LAK on r2SCAN geometries run on Si3Ge (space group P-4m2) in which As replaces 0.521% of the Si atoms (1.9×10²⁰ cm⁻³), ordered alloy, periodic array of neutral dopants, site beside 2 Si and 2 Ge, at the undoped r2SCAN lattice, site symmetry mm2, no spin-orbit coupling (remark: the same calculation in HSE06 missed its lab check; another form is close in energy, and other methods may prefer it; the sampled k-points may miss some valleys) finished: optical effective mass (undoped host with as many electrons in jellium) = 0.444 m_e, unscreened plasma energy (undoped host with as many electrons in jellium) = 0.765 eV
r2SCAN on r2SCAN+rVV10 geometries run on 2H-MoTe2:V (P63/mmc, 12.5% Mo-site substitution, [V] = 1.6×10²¹ cm⁻³), bulk layered crystal, periodic array of neutral dopants, at the undoped r2SCAN+rVV10 lattice, no spin-orbit coupling (remark: the same calculation in HSE06 missed its lab check) finished: optical effective mass (undoped host with as many holes in rigid bands) = 1.42 m_e, unscreened plasma energy (undoped host with as many holes in rigid bands) = 1.25 eV
TASK on r2SCAN+rVV10 geometries run on MoSe2 (2H polytype, P63/mmc) containing 6.7×10²⁰ V atoms per cm³ on 4.17% of its Mo lattice sites, bulk layered crystal, periodic array of neutral dopants, at the undoped r2SCAN+rVV10 lattice, no spin-orbit coupling (remark: the same calculation in HSE06 missed its lab check) finished: optical effective mass (undoped host with as many holes in rigid bands) = 0.949 m_e, unscreened plasma energy (undoped host with as many holes in rigid bands) = 0.989 eV
LAK on r2SCAN geometries run on BP (F-43m) with S on 6.25% of the P sites (2.7×10²¹ cm⁻³), periodic array of neutral dopants, at the undoped r2SCAN lattice, no spin-orbit coupling (remark: the same calculation in HSE06 missed its lab check) finished: optical effective mass (undoped host with as many electrons in rigid bands) = 0.452 m_e, unscreened plasma energy (undoped host with as many electrons in rigid bands) = 2.86 eV
LAK on r2SCAN geometries run on GaP (space group F-43m) doped with Se to 1.5×10²¹ cm⁻³ (6.25% substitution of P), periodic array of neutral dopants, at the undoped r2SCAN lattice, no spin-orbit coupling (remark: the same calculation in HSE06 missed its lab check; the sampled k-points may miss some valleys) finished: optical effective mass (undoped host with as many electrons in jellium) = 0.431 m_e, unscreened plasma energy (undoped host with as many electrons in jellium) = 2.22 eV
TASK on r2SCAN geometries run on InAlP2 (space group P-4m2) in which Mg replaces 6.25% of the In atoms (6.8×10²⁰ cm⁻³), ordered alloy, periodic array of neutral dopants, at the undoped r2SCAN lattice, no spin-orbit coupling (remark: the same calculation in HSE06 missed its lab check) finished: optical effective mass (undoped host with as many holes in jellium) = 0.651 m_e, unscreened plasma energy (undoped host with as many holes in jellium) = 1.20 eV
TASK on r2SCAN geometries run on GaAlAs2 (P-4m2) with Cd on 12.5% of the Al sites (1.4×10²¹ cm⁻³), ordered alloy, periodic array of neutral dopants, at the undoped r2SCAN lattice, no spin-orbit coupling (remark: the same calculation in HSE06 missed its lab check) finished: optical effective mass (undoped host with as many holes in rigid bands) = 0.503 m_e, unscreened plasma energy (undoped host with as many holes in rigid bands) = 1.94 eV
LAK on r2SCAN geometries run on InAlP2 (P-4m2) with S on 1.56% of the P sites (3.4×10²⁰ cm⁻³), ordered alloy, periodic array of neutral dopants, at the undoped r2SCAN lattice, no spin-orbit coupling (remark: the same calculation in HSE06 missed its lab check) finished: optical effective mass (undoped host with as many electrons in rigid bands) = 0.452 m_e, unscreened plasma energy (undoped host with as many electrons in rigid bands) = 1.02 eV
TASK on r2SCAN geometries run on P-site-doped GaP (F-43m) with 7.7×10²⁰ Si atoms per cm³ (3.12% of that sublattice), periodic array of neutral dopants, at the undoped r2SCAN lattice, no spin-orbit coupling (remark: the same calculation in HSE06 missed its lab check) finished: optical effective mass (undoped host with as many holes in rigid bands) = 0.436 m_e, unscreened plasma energy (undoped host with as many holes in rigid bands) = 1.56 eV
LAK on r2SCAN geometries run on Si3Ge (space group P-4m2) in which Be replaces 2.08% of the Si atoms (7.5×10²⁰ cm⁻³), ordered alloy, periodic array of neutral dopants, site beside 2 Si and 2 Ge, at the undoped r2SCAN lattice, site symmetry mm2, no spin-orbit coupling (remark: the same calculation in HSE06 missed its lab check; another form is close in energy, and other methods may prefer it) finished: optical effective mass (undoped host with as many holes in rigid bands) = 0.389 m_e, unscreened plasma energy (undoped host with as many holes in rigid bands) = 2.31 eV
TASK on r2SCAN geometries run on InAlP2 (space group P-4m2) in which Mg replaces 3.12% of the In atoms (3.4×10²⁰ cm⁻³), ordered alloy, periodic array of neutral dopants, at the undoped r2SCAN lattice, no spin-orbit coupling (remark: the same calculation in HSE06 missed its lab check) finished: optical effective mass (undoped host with as many holes in jellium) = 0.581 m_e, unscreened plasma energy (undoped host with as many holes in jellium) = 0.898 eV
LAK on r2SCAN geometries run on AlP (F-43m) with Mg on 1.56% of the Al sites (3.8×10²⁰ cm⁻³), periodic array of neutral dopants, at the undoped r2SCAN lattice, no spin-orbit coupling (remark: the same calculation in HSE06 missed its lab check) finished: optical effective mass (undoped host with as many holes in rigid bands) = 0.660 m_e, unscreened plasma energy (undoped host with as many holes in rigid bands) = 0.891 eV
LAK on r2SCAN geometries run on hydrogen-doped TiO2 in the anatase (I41/amd) structure (H on 1.56% of O sites, 9.1×10²⁰ H atoms per cm³), periodic array of neutral dopants, at the undoped r2SCAN lattice, no spin-orbit coupling (remark: the same calculation in HSE06 missed its lab check) finished: optical effective mass (undoped host with as many electrons in rigid bands) = 0.905 m_e, unscreened plasma energy (undoped host with as many electrons in rigid bands) = 1.18 eV
LAK on r2SCAN geometries run on Al-site-doped AlAs (F-43m) with 3.4×10²⁰ Mg atoms per cm³ (1.56% of that sublattice), periodic array of neutral dopants, at the undoped r2SCAN lattice, no spin-orbit coupling (remark: the same calculation in HSE06 missed its lab check) finished: optical effective mass (undoped host with as many holes in rigid bands) = 0.553 m_e, unscreened plasma energy (undoped host with as many holes in rigid bands) = 0.923 eV
HSE06 on r2SCAN geometries run on α-phase Ga2O3 (space group R-3c) with 3.12% of the Ga atoms replaced by Si (1.3×10²¹ cm⁻³), periodic array of neutral dopants, at the undoped r2SCAN lattice, no spin-orbit coupling (remark: this method missed its lab check) finished: optical effective mass (undoped host with as many electrons in rigid bands) = 0.422 m_e, unscreened plasma energy (undoped host with as many electrons in rigid bands) = 2.06 eV
LAK on r2SCAN geometries run on cubic BN (F-43m) with O on 6.25% of the N sites (5.3×10²¹ cm⁻³), periodic array of neutral dopants, at the undoped r2SCAN lattice, no spin-orbit coupling (remark: the same calculation in HSE06 missed its lab check) finished: optical effective mass (undoped host with as many electrons in rigid bands) = 0.487 m_e, unscreened plasma energy (undoped host with as many electrons in rigid bands) = 3.88 eV
r2SCAN run on Si-site-doped SiGe (F-43m) with 7.3×10²⁰ V atoms per cm³ (3.12% of that sublattice), ordered alloy, periodic array of neutral dopants, at the undoped r2SCAN lattice, no spin-orbit coupling (remark: the same calculation in HSE06 missed its lab check) finished: optical effective mass (undoped host with as many holes in rigid bands) = 0.317 m_e, unscreened plasma energy (undoped host with as many holes in rigid bands) = 1.78 eV
TASK on r2SCAN geometries run on cubic SrTiO3 (Pm-3m) doped with Ce on 6.25% of the Sr sites (1.0×10²¹ cm⁻³), periodic array of neutral dopants, at the undoped r2SCAN lattice, no spin-orbit coupling (remark: the same calculation in HSE06 missed its lab check; forms that distort the whole host were lower) finished: optical effective mass (undoped host with as many electrons in rigid bands) = 0.761 m_e, unscreened plasma energy (undoped host with as many electrons in rigid bands) = 1.38 eV
TASK on r2SCAN geometries run on As-site-doped AlAs (F-43m) with 6.8×10²⁰ C atoms per cm³ (3.12% of that sublattice), periodic array of neutral dopants, at the undoped r2SCAN lattice, no spin-orbit coupling (remark: the same calculation in HSE06 missed its lab check) finished: optical effective mass (undoped host with as many holes in rigid bands) = 0.554 m_e, unscreened plasma energy (undoped host with as many holes in rigid bands) = 1.30 eV
TASK on r2SCAN geometries run on cubic SrTiO3 (Pm-3m) with Nb on 6.25% of the Ti sites (1.0×10²¹ cm⁻³), periodic array of neutral dopants, at the undoped r2SCAN lattice, no spin-orbit coupling (remark: the same calculation in HSE06 missed its lab check; forms that distort the whole host were lower) finished: optical effective mass (undoped host with as many electrons in rigid bands) = 0.761 m_e, unscreened plasma energy (undoped host with as many electrons in rigid bands) = 1.38 eV
TASK on r2SCAN geometries run on Al-site-doped AlP (F-43m) with 3.8×10²⁰ Zn atoms per cm³ (1.56% of that sublattice), periodic array of neutral dopants, at the undoped r2SCAN lattice, no spin-orbit coupling (remark: the same calculation in HSE06 missed its lab check) finished: optical effective mass (undoped host with as many holes in rigid bands) = 0.618 m_e, unscreened plasma energy (undoped host with as many holes in rigid bands) = 0.921 eV
HSE06 on r2SCAN geometries run on InAlP2, P-4m2 phase, with 3.12% of P replaced by Se (6.8 × 10^20 cm^-3), ordered alloy, periodic array of neutral dopants, at the undoped r2SCAN lattice, no spin-orbit coupling (remark: this method missed its lab check) finished: optical effective mass (undoped host with as many electrons in rigid bands) = 0.430 m_e, unscreened plasma energy (undoped host with as many electrons in rigid bands) = 1.48 eV
HSE06 on r2SCAN geometries run on BP (F-43m) with Si on 3.12% of the P sites (1.3×10²¹ cm⁻³), periodic array of neutral dopants, at the undoped r2SCAN lattice, no spin-orbit coupling (remark: this method missed its lab check) finished: optical effective mass (undoped host with as many holes in rigid bands) = 0.414 m_e, unscreened plasma energy (undoped host with as many holes in rigid bands) = 2.11 eV
LAK on r2SCAN geometries run on InAlP2 (space group P-4m2) in which Si replaces 3.12% of the In atoms (3.4×10²⁰ cm⁻³), ordered alloy, periodic array of neutral dopants, at the undoped r2SCAN lattice, no spin-orbit coupling (remark: the same calculation in HSE06 missed its lab check; the sampled k-points may miss some valleys) finished: optical effective mass (undoped host with as many electrons in jellium) = 0.453 m_e, unscreened plasma energy (undoped host with as many electrons in jellium) = 1.02 eV